At the r²SCAN level, a substitutional S impurity in bcc tantalum (remark: the same calculation in PBEsol missed its lab check) shows a relaxation volume of -1.2 Å3, a (dE_f/dε_∥)_min over orientations, (110) biaxial strain, tension positive of 3 meV/%, an upper bound over defect orientations of the formation energy change per unit tensile biaxial strain in the (110) plane of 21 meV/%, a strain sensitivity of the defect formation energy under [100] uniaxial tensile stress, signed minimum over orientations of -12 meV/% and a strain sensitivity of the defect formation energy under [100] uniaxial tensile stress, signed maximum over orientations of 12 meV/%. At the r²SCAN level, Sc on Si's site in 3C-SiC (F-43m) (in its lowest form at each charge) (remark: not checked against measurements) shows a relaxation volume of the defect with charge -1, electron chemical potential at the VBM of 10.0 Å3, a charge-state -1 relaxation volume, Fermi level pinned to the conduction band edge of 10.5 Å3, a slope of defect formation energy vs. (001) biaxial tensile strain, charge state -1, Fermi level at VBM of -191 meV/% and a formation energy strain slope, uniaxial tension ∥ [110], q = -1, EF − E_VBM = 0 of -102 meV/%. At the r²SCAN level, Nb replacing Ga in ZB gallium arsenide (charge-state-specific ground-state geometry) shows a relaxation volume in charge state 0 of 8.5 Å3, a strain derivative of the formation energy in charge state 0 under tensile biaxial strain in the (001) plane of -44 meV/% and a strain coefficient of the formation energy for uniaxial stress along [110], tension positive, charge state q = 0 of -22 meV/%. At the GGA-PBEsol level, the Au interstitial in disilicon dinitride oxide (Cmc21, orthorhombic) (in the lowest-energy configuration along its migration path) (remark: a rival form or path lies close; not checked against measurements) shows a relaxation volume of the defect with charge -1, electron chemical potential at the VBM of 14.7 Å3 and a charge-state -1 relaxation volume, Fermi level pinned to the conduction band edge of 4.3 Å3. According to r²SCAN, the O vacancy neighboring Cl replacing O in wurtzite beryllium oxide (P63mc, hexagonal) (in the lowest-energy configuration along its migration path) (remark: the pair may not be bound; a rival form or path lies close; not checked against measurements) has a relaxation volume of the defect with charge +3, electron chemical potential at the VBM of 18.5 Å3 and a charge-state +3 relaxation volume, Fermi level pinned to the conduction band edge of 42.2 Å3. At the DD-r²SCAN level, Ta replacing Hf neighboring Lu replacing Hf in monoclinic hafnia (charge-state-specific ground-state geometry) (remark: not checked against measurements) shows a relaxation volume of the defect with charge -1, electron chemical potential at the VBM of 4.6 Å3 and a charge-state -1 relaxation volume, Fermi level pinned to the conduction band edge of 3.3 Å3. According to r²SCAN, Cd replacing Sn in rutile tin dioxide (P42/mnm, tetragonal) (charge-state-specific ground-state geometry) (remark: not checked against measurements) has a relaxation volume in charge state 0 of 4.1 Å3. At the r²SCAN level, Ag replacing In in zinc-blende indium phosphide (charge-state-specific ground-state geometry) shows a relaxation volume of the defect with charge -1, electron chemical potential at the VBM of -6.1 Å3, a charge-state -1 relaxation volume, Fermi level pinned to the conduction band edge of -19.8 Å3, a slope of defect formation energy vs. (001) biaxial tensile strain, charge state -1, Fermi level at VBM of 24 meV/%, a strain derivative of the defect formation energy for uniaxial stress along [110] (tensile strain positive), charge state -1, EF at the VBM, minimum over defect orientations of 12 meV/% and a formation energy change per unit tensile strain under [110] uniaxial stress, highest value over orientations, q = -1, EF at the valence band maximum of 12 meV/%. At the r²SCAN level, Y replacing Ge neighboring F replacing O in hexagonal germania (charge-state-specific ground-state geometry) (remark: not checked against measurements) shows a relaxation volume in charge state 0 of 17.0 Å3, a strain derivative of the formation energy in charge state 0 under tensile biaxial strain in the (001) plane of -58 meV/%, a minimum ∂E_form/∂ε over orientations, uniaxial tension along [100] with lateral relaxation, charge state 0 of -48 meV/% and a dE_f/dε for uniaxial stress ∥ [100] (ε > 0 in tension, q = 0, max. over orientations) of 12 meV/%. According to HSE, Sc replacing Zr neighboring F replacing O in monoclinic zirconium dioxide (P21/c, monoclinic) (charge-state-specific ground-state geometry) (remark: not checked against measurements) has a relaxation volume in charge state 0 of -0.3 Å3, a strain derivative of the formation energy in charge state 0 under tensile biaxial strain in the (001) plane of 13 meV/% and a strain coefficient of the formation energy for uniaxial stress along [100], tension positive, charge state q = 0 of -7 meV/%. According to DD-r²SCAN, Ga on Zn's site next to a vacancy of Zn in wurtzite ZnO (P63mc) (in its lowest form at each charge) (remark: not checked against measurements) has a relaxation volume in charge state 0 of 1.3 Å3, a strain derivative of the formation energy in charge state 0 under tensile biaxial strain in the (001) plane of -5 meV/%, a minimum ∂E_form/∂ε over orientations, uniaxial tension along [100] with lateral relaxation, charge state 0 of -6 meV/% and a dE_f/dε for uniaxial stress ∥ [100] (ε > 0 in tension, q = 0, max. over orientations) of 2 meV/%. According to HSE, the La vacancy neighboring Hf replacing Al in rhombohedral perovskite LAO (charge-state-specific ground-state geometry) (remark: rough, as the host's stress is far from linear; not checked against measurements) has a relaxation volume of the defect with charge -1, electron chemical potential at the VBM of 14.3 Å3 and a charge-state -1 relaxation volume, Fermi level pinned to the conduction band edge of 15.7 Å3. At the DD-r²SCAN level, Ir replacing Ga in CuAu-I ordered In0.5Ga0.5As (P-4m2, tetragonal) (atomically ordered alloy, global-minimum geometry for each charge state q) (remark: the spin is unsure; not checked against measurements) shows a relaxation volume in charge state 0 of -3.0 Å3, a strain derivative of the formation energy in charge state 0 under tensile biaxial strain in the (001) plane of -50 meV/% and a ∂E_f/∂ε under uniaxial stress along [100] (tetragonal cell, tensile ε positive), q = 0 of -25 meV/%. According to DD-r²SCAN, Mg on C's site next to N on C's site in C (Fd-3m) (in its lowest form at each charge) has a relaxation volume of the defect with charge +1, electron chemical potential at the VBM of 9.8 Å3, a charge-state +1 relaxation volume, Fermi level pinned to the conduction band edge of 10.7 Å3, a slope of defect formation energy vs. (001) biaxial tensile strain, charge state +1, Fermi level at VBM of -514 meV/%, a strain derivative of the defect formation energy for uniaxial stress along [110] (tensile strain positive), charge state +1, EF at the VBM, minimum over defect orientations of -286 meV/% and a formation energy change per unit tensile strain under [110] uniaxial stress, highest value over orientations, q = +1, EF at the valence band maximum of -223 meV/%. According to r²SCAN, Cd on Ga's site next to a vacancy of Ga in zinc-blende GaP (F-43m) (in its lowest form at each charge) (remark: the pair may not be bound; not checked against measurements) has a relaxation volume of the defect with charge -3, electron chemical potential at the VBM of -4.1 Å3, a charge-state -3 relaxation volume, Fermi level pinned to the conduction band edge of 5.1 Å3, a minimum dE_f/dε over defect orientations for biaxial tensile strain in the (001) plane, q = -3, EF at the VBM of -3 meV/%, a maximum dE_f/dε over defect orientations for biaxial tensile strain in the (001) plane, q = -3, EF at the VBM of 83 meV/%, a strain derivative of the defect formation energy for uniaxial stress along [110] (tensile strain positive), charge state -3, EF at the VBM, minimum over defect orientations of -10 meV/% and a formation energy change per unit tensile strain under [110] uniaxial stress, highest value over orientations, q = -3, EF at the valence band maximum of 93 meV/%. At the HSE level, Ti replacing Hf neighboring La replacing Hf in zircon-type hafnium silicate (charge-state-specific ground-state geometry) (remark: not checked against measurements) shows a relaxation volume of the defect with charge +1, electron chemical potential at the VBM of 12.4 Å3 and a charge-state +1 relaxation volume, Fermi level pinned to the conduction band edge of 16.3 Å3. According to r²SCAN, H at a vacancy trap on the Si sublattice of pentatitanium trisilicide (P63/mcm, hexagonal) (H adjacent to 3 Ti) (remark: rough, from a coarse k-mesh) has a relaxation volume of -3.8 Å3. According to r²SCAN, N at a vacancy trap on the C sublattice of vanadium aluminum carbide (P63/mmc, hexagonal) (N adjacent to 6 V) (remark: rough, from a coarse k-mesh) has a relaxation volume of -1.4 Å3. According to r²SCAN, S replacing O neighboring Mg replacing Ga in beta-gallium(III) oxide (C2/m, monoclinic) (charge-state-specific ground-state geometry) (remark: not checked against measurements) has a relaxation volume of the defect with charge +3, electron chemical potential at the VBM of 16.8 Å3, a charge-state +3 relaxation volume, Fermi level pinned to the conduction band edge of 38.4 Å3, a slope of defect formation energy vs. (001) biaxial tensile strain, charge state +3, Fermi level at VBM of -101 meV/% and a formation energy strain slope, uniaxial tension ∥ [100], q = +3, EF − E_VBM = 0 of 24 meV/%. At the DD-r²SCAN level, N replacing O neighboring Ga replacing Al in α-aluminum oxide (R-3c, rhombohedral) (charge-state-specific ground-state geometry) (remark: not checked against measurements) shows a relaxation volume in charge state 0 of 5.1 Å3. According to RPBE, a substitutional Ir impurity in bcc niobium (remark: the same calculation in PBEsol missed its lab check) has a relaxation volume of -5.7 Å3, a slope of the defect formation energy versus biaxial strain in the (110) plane (tensile positive) of 30 meV/% and a strain coefficient of the formation energy for uniaxial stress along [100], tension positive of 17 meV/%. According to DD-r²SCAN, Ga replacing Si neighboring C replacing Si in alpha-quartz silica (P3221, trigonal) (charge-state-specific ground-state geometry) (remark: not checked against measurements) has a relaxation volume of the defect with charge -1, electron chemical potential at the VBM of -17.3 Å3, a charge-state -1 relaxation volume, Fermi level pinned to the conduction band edge of -38.0 Å3, a slope of defect formation energy vs. (001) biaxial tensile strain, charge state -1, Fermi level at VBM of 59 meV/%, a strain derivative of the defect formation energy for uniaxial stress along [100] (tensile strain positive), charge state -1, EF at the VBM, minimum over defect orientations of -13 meV/% and a formation energy change per unit tensile strain under [100] uniaxial stress, highest value over orientations, q = -1, EF at the valence band maximum of 60 meV/%. At the HSE level, the Mg vacancy neighboring Li replacing Mg in periclase (magnesium oxide) (in the lowest-energy configuration along its migration path) (remark: the pair may not be bound; a rival form or path lies close; not checked against measurements) shows a relaxation volume of the defect with charge -3, electron chemical potential at the VBM of 7.1 Å3 and a charge-state -3 relaxation volume, Fermi level pinned to the conduction band edge of -23.8 Å3. According to HSE, Au on Ge's site in diamond-cubic Ge (Fd-3m) (in its lowest form at each charge) (remark: the spin is unsure) has a relaxation volume in charge state 0 of 4.8 Å3, a strain derivative of the formation energy in charge state 0 under tensile biaxial strain in the (001) plane of -28 meV/% and a strain coefficient of the formation energy for uniaxial stress along [110], tension positive, charge state q = 0 of -14 meV/%.